Simulation summary

InAlGa2TeSe3 (space group Cm), +1.6% biaxial strain in the (100) plane by DFT-LDA => strain energy per atom 3.920 meV/atom, ⟨σ∥⟩ (tension positive) 1.439 GPa
1T-platinum disulphide, (10-10) biaxial strain, ε = +1.5% by SCAN+rVV10 => strain energy per atom 3.941 meV/atom, ⟨σ∥⟩ (tension positive) 2.016 GPa
magnesium dioxide (space group Pa-3), -1.5% uniaxial strain parallel to [001] by WC => strain energy per atom 1.452 meV/atom, applied uniaxial stress (σ > 0 for tension) -3.237 GPa
ordered GaP0.5As0.5 (space group P3m1), (0001) biaxial strain, ε = +0.5% by GFN1-xTB (tight binding) => strain energy per atom 0.517 meV/atom, ⟨σ∥⟩ (tension positive) 0.702 GPa
ordered NbAs0.25P0.75 (space group C2), (001) biaxial strain, ε = +1.5% by PET-OMat-S (machine-learned potential) => strain energy per atom 8.821 meV/atom, ⟨σ∥⟩ (tension positive) 5.491 GPa
Ti3TaNb2W3Al3 (space group Imm2), +1% biaxial strain in the (001) plane by DFT (PBEsol) => strain energy per atom 1.565 meV/atom, ⟨σ∥⟩ (tension positive) 1.608 GPa
Na2LaO6I (space group R-3), -2% biaxial strain in the (11-20) plane by MACE-MPA-0 (machine-learned potential) => strain energy per atom 5.564 meV/atom, ⟨σ∥⟩ (tension positive) -3.223 GPa
ordered In2.5Ga0.5S4 (space group I-4), +2% uniaxial strain parallel to [110] by PET-OMAD-S (machine-learned potential) => strain energy per atom 1.725 meV/atom, applied uniaxial stress (σ > 0 for tension) 1.204 GPa
Cd4Zn3S5Te2 (space group R3m), (0001) plane strained biaxially by +1%, remaining dimensions unchanged by Stillinger-Weber (force field) => strain energy per atom 2.889 meV/atom, ⟨σ∥⟩ (tension positive) 1.816 GPa
Cs2PdH4 (space group P42/mnm), +3.6% axial strain along [001] at fixed cross-section by optPBE-vdW => strain energy per atom 1.305 meV/atom, applied uniaxial stress (σ > 0 for tension) 0.595 GPa
Cd3ZnO4 (space group P-43m), -1% biaxial strain in the (110) plane by DFT (r2SCAN) => strain energy per atom 1.147 meV/atom, ⟨σ∥⟩ (tension positive) -1.198 GPa
Cu2ZnZrSe4 (space group I-42m), +4.5% shear deformation between [001] and [100] by MACE-MPA-0 (machine-learned potential) => strain energy per atom 1.357 meV/atom, τ 0.430 GPa
Ga4AlP3As2 (space group R3m), (10-10) biaxial strain, ε = +1.5% by DFT (PBEsol) => strain energy per atom 4.768 meV/atom, ⟨σ∥⟩ (tension positive) 2.362 GPa
WPdPt (space group Cmcm), (100) plane strained biaxially by +3.6%, remaining dimensions unchanged by EAM (force field) => strain energy per atom 49.80 meV/atom, ⟨σ∥⟩ (tension positive) 12.49 GPa
calcium metaniobate (space group C2/m), (001) biaxial strain, ε = -1% by DFT (r2SCAN) => strain energy per atom 1.881 meV/atom, ⟨σ∥⟩ (tension positive) -2.190 GPa
Mg2Hg2Se3Te (space group P3m1), +1% biaxial strain in the (0001) plane by AM05 => strain energy per atom 1.349 meV/atom, ⟨σ∥⟩ (tension positive) 0.740 GPa
Ag2CuSbTe4 (space group I-42m), +2% uniaxial strain parallel to [100] by PET-OMAD-S (machine-learned potential) => strain energy per atom 0.736 meV/atom, applied uniaxial stress (σ > 0 for tension) 0.430 GPa
ordered Mg0.75Zn0.25O (space group P3m1), (0001) biaxial strain, ε = +1.5% by DFT (PBEsol) => strain energy per atom 3.650 meV/atom, ⟨σ∥⟩ (tension positive) 3.393 GPa
CdZn3Se3Te (space group Pmm2), +2.4% uniaxial strain parallel to [010] by DFT (r2SCAN) => strain energy per atom 2.966 meV/atom, applied uniaxial stress (σ > 0 for tension) 1.531 GPa
YCo4Ga (space group F-43m), -3% axial strain along [001] at fixed cross-section by PET-OMat-S (machine-learned potential) => strain energy per atom 6.320 meV/atom, applied uniaxial stress (σ > 0 for tension) -5.145 GPa
V4GaGe (space group P4/mmm), -1% biaxial strain in the (001) plane by SevenNet-l3i5 (machine-learned potential) => strain energy per atom 2.069 meV/atom, ⟨σ∥⟩ (tension positive) -2.414 GPa
wurtzite zinc(II) sulfide (space group P63mc), +2.25% shear deformation between [1-100] and [0001] by DFT-LDA => strain energy per atom 0.901 meV/atom, τ 0.686 GPa
InSe (space group C2/m), +0.75% biaxial strain in the (100) plane by optB88-vdW (remark: doubtful: it relaxed to a cell whose proportions differ from the given one's by over 8%) => strain energy per atom 0.411 meV/atom, ⟨σ∥⟩ (tension positive) 0.351 GPa
Pb4CdSTe4 (space group R-3m), +1% uniaxial strain parallel to [1-100] by DFT-LDA => strain energy per atom 0.501 meV/atom, applied uniaxial stress (σ > 0 for tension) 0.546 GPa